Calculated properties

Formula; Symmetry; Case; Theory; Result
Ta2NbV2C5; Immm; +2.4% strain along [010], no Poisson relaxation; GGA-PBE; "average DOS within approximately ±0.2 eV of the Fermi level 0.476 states/eV per atom; strain energy 11.04 meV per atom; stress along the uniaxial loading direction (positive for tension) 14.31 GPa"
AgLaOS; I-4m2; -; HSE03; calculated minimum direct band gap 2.435 eV